{"formula": "Cu", "sg": "Fm-3m", "case": "Mn impurity on the (100) surface, unreconstructed vicinal (9 -1 1) surface, steps along [011], terrace width 11.4 Å, one Mn per 7.6 Å of step length, Mn substituting for a surface-layer Cu atom at the foot of the step", "xc": "RPBE on rescaled PBEsol geometries", "Mn magnetic moment [μ_B]": 3.9}